Computed values

## orthorhombic Cd2 S2 Te1 Zn1 (Imm2, orthorhombic), (100) facet, 8.3 Å thick film
r²SCAN+SOC results
remark: doubtful: it includes the strain energy of another functional's geometry
surface energy: 0.31 J/m2

## orthorhombic YTaIr2Sb2 (yttrium tantalum iridium antimonide) (Pmn2_1, orthorhombic), (110) facet, 12.0 Å thick film
PBEsol results
surface energy: 1.93 J/m2

## monoclinic Ba6 F2 N1 O3 (C2/m, monoclinic), (010) facet, 17.6 Å thick film
r2SCAN results
surface energy: 0.43 J/m2

## orthorhombic Zr3RhN (zirconium rhodium nitride) (Cmcm, orthorhombic), (110) facet, 9.4 Å thick film
HSE06 results
remark: doubtful: it includes the strain energy of another functional's geometry
surface energy: 2.13 J/m2

## orthorhombic Ac1 Br2 I1 (Cmcm, orthorhombic), (100) facet, 9.6 Å thick film
MACE-MPA-0 (machine-learned potential) results
surface energy: 0.25 J/m2

## tetragonal intermetallic TaRuAu (I4mm, tetragonal), (110) facet, 4.7 Å thick film
PBEsol results
surface energy: 1.99 J/m2

## monoclinic SrV2O6 (strontium vanadium oxide) (C2/m, monoclinic), (010) facet, 5.4 Å thick film
HISS+SOC results
remark: doubtful: it includes the strain energy of another functional's geometry
surface energy: 0.55 J/m2

## monoclinic Pd2 S1 Se2 Te1 (P2_1, monoclinic), (100) facet, 12.2 Å thick film
PBEsol results
surface energy: 0.53 J/m2

## orthorhombic BiInO3 (bismuth indium oxide) (Pnma, orthorhombic), (001) facet, 11.2 Å thick film
PBEsol results
surface energy: 0.83 J/m2

## tetragonal Ge2 Nb1 Si4 W2 (I4mm, tetragonal), (110) facet, 4.6 Å thick film
PBEsol results
surface energy: 2.15 J/m2

## monoclinic Be2ZnTe3 (beryllium zinc telluride) (Cc, monoclinic), (010) facet, 12.2 Å thick film
HSE06 results
surface energy: 0.36 J/m2

## CaNiGe (P4/nmm), (100) surface, 10.3 Å film
SevenNet-0 (machine-learned potential) results
surface energy: 0.73 J/m2

## hexagonal Ag5Se (silver selenide) (P-62m, hexagonal), (10-10) facet, 13.1 Å thick film
LDA results
remark: doubtful: it includes the strain energy of another functional's geometry
surface energy: 0.99 J/m2

## rhombohedral Rh4NiSi2 (rhodium nickel silicide) (R-3m, rhombohedral), (10-11) facet, 10.3 Å thick film
PET-OMat-S (machine-learned potential) results
surface energy: 1.96 J/m2

## Zr2Ag3 (I4/mmm), (110) surface, 4.7 Å film
PBEsol results
surface energy: 1.49 J/m2

## hexagonal Mg2NiSi (magnesium nickel silicide) (P6_3/mmc, hexagonal), (11-20) facet, 10.2 Å thick film
LDA results
remark: doubtful: it includes the strain energy of another functional's geometry
surface energy: 1.29 J/m2

## t-HfO2, (101) facet, 5.8 Å thick film
HSE06 results
surface energy: 1.15 J/m2

## orthorhombic intermetallic MgY2 (Cmcm, orthorhombic), (001) facet, 5.4 Å thick film
r²SCAN+D3(BJ)-ATM results
surface energy: 1.05 J/m2

## NbTi2SiC4 (P3m1), (11-20) surface, 8.1 Å film
HSE06 results
remark: doubtful: it includes the strain energy of another functional's geometry
surface energy: 1.94 J/m2

## orthorhombic Pb3 Se1 Te2 (Pmmn, orthorhombic), (010) facet, 12.7 Å thick film
LDA results
remark: doubtful: it includes the strain energy of another functional's geometry
surface energy: 0.26 J/m2

## hexagonal intermetallic Pd3Au3Ag (P6_3/m, hexagonal), (10-10) facet, 12.9 Å thick film
EAM (force field) results
surface energy: 1.38 J/m2

## orthorhombic intermetallic TaW3 (Immm, orthorhombic), (010) facet, 4.5 Å thick film
r2SCAN results
surface energy: 3.28 J/m2

## monoclinic Sc2Co2Si (scandium cobalt silicide) (C2/c, monoclinic), (010) facet, 10.0 Å thick film
HSE12s results
remark: doubtful: it includes the strain energy of another functional's geometry
surface energy: 1.73 J/m2

## tetragonal intermetallic ScMnPt2 (I4/mmm, tetragonal), (100) facet, 8.2 Å thick film
r2SCAN results
surface energy: 1.66 J/m2